| compound | symmetry | system | measured | functional | result |
|---|---|---|---|---|---|
| Li3Ca2NbO6 | C2/m, No. 12 | - | - | r2SCAN | effective mass of electrons 2.60 m_0 |
| Mg8PdBi2 | C2/m, No. 12 | - | - | r2SCAN | plasma energy 3.70 eV; RMS Fermi velocity 7.12 ×10⁵ m/s; product of electrical resistivity ρ and carrier mean free path λ 26.9 ×10⁻¹⁶ Ω m²; smallest principal plasma frequency 2.51 eV; largest principal plasma frequency 4.21 eV; figure of merit ρλ along the optimal transport axis 20.9 ×10⁻¹⁶ Ω m² |
| AgRhTe4 | P2/m | - | - | r²SCAN+rVV10 | principal EFG component Vzz at the Ag site 9.07 ×10²¹ V/m²; quadrupole asymmetry parameter for silver 0.23; principal EFG component Vzz at the Rh site 2.24 ×10²¹ V/m²; quadrupole asymmetry parameter for rhodium 0.21 |
| Th3Ni2B2C3 | I4/mmm | - | - | r2SCAN | density of states at the Fermi energy including spin-orbit interaction 0.39 per eV per atom |
| YCu4Au | F-43m, No. 216 | 197Au nuclear gamma resonance (NGR) spectrum | - | r2SCAN | ΔEQ(Au) 0.00 mm/s |
| Fe3Ge | Pm-3n, No. 223 | - | Fe3Ge (ε (hexagonal), P63/mmc): saturation moment per atom = 1.65 μB | r²SCAN + spin-orbit coupling | spin magnetization 1.89 T |
| Tl3Bi3ZrSe8 | R-3m, No. 166 | - | - | r²SCAN+rVV10 | zirconium 4d occupation number per atom 2.6; selenium 4p occupation number per atom 4.6; VBM-referenced center of mass of the occupied Se 4p partial DOS -2.24 eV |
| LaRuPO | P4/nmm, No. 129 | - | - | r2SCAN | real part of the relative permittivity at 633 nm 7.7; imaginary dielectric function ε2(633 nm) 19 |
| Hf6ZnAl2 | P-62m | - | - | r2SCAN | spectral width of the hyperbolic regime 0.00 eV; average interband ε₂ between 800 and 2500 nm 21 |
| K3PuNb2O9 | P-3m1 | - | - | r2SCAN | formation enthalpy -2.76 eV/atom |
| Sr2CuZn6Al | R-3m | - | - | r2SCAN | imaginary part of the interband dielectric function at 0.5 eV 87; imaginary part of the interband dielectric function at 0.75 eV 62; imaginary part of the interband dielectric function at 1 eV 39; imaginary part of the interband dielectric function at 1.25 eV 30; imaginary part of the interband dielectric function at 1.5 eV 29; imaginary part of the interband dielectric function at 2 eV 23 |
| In2Rh2O7 | Fd-3m, No. 227 | - | - | r2SCAN | stiffness coefficient c11 358 GPa; stiffness coefficient c12 144 GPa; stiffness coefficient c44 62.9 GPa |